Task: estimate the r2SCAN result for BaZn2SiGe (space group Imm2).
Answer: density 5.765 g/cm3, mean nearest-neighbour distance 2.754 angstrom, lattice parameter a 4.457 angstrom, cell parameter along the b axis 4.529 angstrom, lattice constant c 10.53 angstrom and average distance from the Si site to its 4 nearest neighbors 2.603 angstrom

Q: What does r2SCAN+D3(BJ) give for In6S2Se2Te5 (space group C2/m)?
A: The density is 6.006 g/cm3, the mean nearest-neighbour distance is 2.714 angstrom, the lattice parameter a is 21.44 angstrom, the cell parameter along the b axis is 4.079 angstrom, the lattice constant c is 10.09 angstrom and the β (conventional cell) is 103.8 degrees.

Task: estimate the r2SCAN result for TiSiO4 (space group F-43m) ((001) biaxial strain, ε = +3%).
Answer: density 1.865 g/cm3, mean nearest-neighbour distance 1.657 angstrom, shortest center-to-vertex distance in the Ti coordination polyhedron 1.811 angstrom, maximum first-shell bond length around titanium 1.811 angstrom and εzz (z normal to the (001) plane) -4.600 %

Task: estimate the r2SCAN+rVV10 result for NaVOBr3Cl (space group P1).
Answer: density 3.733 g/cm3, mean nearest-neighbour distance 2.246 angstrom, cell parameter along the b axis 6.677 angstrom and average distance from the Na site to its 14 nearest neighbors 3.364 angstrom

Q: What does r2SCAN give for NaCuF2 (space group P6_3/mmc)?
A: The density is 4.529 g/cm3, the mean nearest-neighbour distance is 2.243 angstrom, the lattice parameter a is 3.089 angstrom, the lattice constant c is 11.05 angstrom and the average distance from the Cu site to its 6 nearest neighbors is 2.283 angstrom.

Q: What does r2SCAN give for AgCu3 (space group Cmmm)?
A: The density is 9.525 g/cm3, the mean nearest-neighbour distance is 2.631 angstrom, the lattice parameter a is 5.296 angstrom, the cell parameter along the b axis is 7.367 angstrom, the lattice constant c is 2.667 angstrom and the average distance from the Ag site to its 12 nearest neighbors is 2.640 angstrom.

Task: estimate the r2SCAN result for SnSi2Ge (space group Cm).
Answer: density 4.269 g/cm3, mean nearest-neighbour distance 2.445 angstrom, lattice parameter a 13.51 angstrom, cell parameter along the b axis 4.074 angstrom, lattice constant c 7.103 angstrom and β (conventional cell) 99.90 degrees

Q: What does r2SCAN give for HfRu2Si2 (space group I4/mmm)?
A: The density is 9.463 g/cm3, the mean nearest-neighbour distance is 2.484 angstrom, the lattice parameter a is 4.069 angstrom, the lattice constant c is 9.261 angstrom and the average distance from the Ru site to its 4 nearest neighbors is 2.336 angstrom.

Task: estimate the r2SCAN result for CaLiSb (space group I4/mmm).
Answer: density 3.541 g/cm3, mean nearest-neighbour distance 3.069 angstrom, lattice parameter a 4.418 angstrom, lattice constant c 16.21 angstrom and average distance from the Sb site to its 9 nearest neighbors 3.126 angstrom

Q: What does r2SCAN give for InGaCdO4 (space group R3m)?
A: The density is 6.670 g/cm3, the mean nearest-neighbour distance is 2.042 angstrom, the lattice parameter a is 3.385 angstrom, the lattice constant c is 27.17 angstrom and the average distance from the Cd site to its 4 nearest neighbors is 2.165 angstrom.

Q: What does r2SCAN give for InAl4GaN6 (space group Cm)?
A: The density is 4.611 g/cm3, the mean nearest-neighbour distance is 1.911 angstrom, the lattice parameter a is 5.520 angstrom, the cell parameter along the b axis is 9.571 angstrom, the lattice constant c is 5.133 angstrom and the β (conventional cell) is 90.05 degrees.

Q: What does r2SCAN give for Ca4P2HI (space group R-3m)?
A: The density is 2.831 g/cm3, the mean nearest-neighbour distance is 2.898 angstrom, the lattice parameter a is 4.244 angstrom, the lattice constant c is 39.50 angstrom and the average distance from the P site to its 6 nearest neighbors is 2.829 angstrom.

Q: What does r2SCAN give for CdAu2Al (space group P4/mmm)?
A: The density is 12.73 g/cm3, the mean nearest-neighbour distance is 2.770 angstrom, the lattice parameter a is 3.159 angstrom, the lattice constant c is 6.970 angstrom and the average distance from the Cd site to its 14 nearest neighbors is 3.101 angstrom.

Task: estimate the r2SCAN result for Pt6SiGe3 (space group C2/m).
Answer: density 14.84 g/cm3, mean nearest-neighbour distance 2.556 angstrom, lattice parameter a 12.30 angstrom, cell parameter along the b axis 3.373 angstrom, lattice constant c 7.641 angstrom and β (conventional cell) 90.32 degrees

Task: estimate the r2SCAN result for Cd2Mg2ZnSe5 (space group R3m).
Answer: density 4.585 g/cm3, mean nearest-neighbour distance 2.561 angstrom, lattice parameter a 4.211 angstrom, lattice constant c 51.90 angstrom and average distance from the Mg site to its 4 nearest neighbors 2.574 angstrom

Task: estimate the r2SCAN result for La2CdSi2 (space group Immm).
Answer: density 5.913 g/cm3, mean nearest-neighbour distance 2.799 angstrom, lattice parameter a 4.419 angstrom, cell parameter along the b axis 6.053 angstrom, lattice constant c 9.373 angstrom and average distance from the Cd site to its 4 nearest neighbors 2.872 angstrom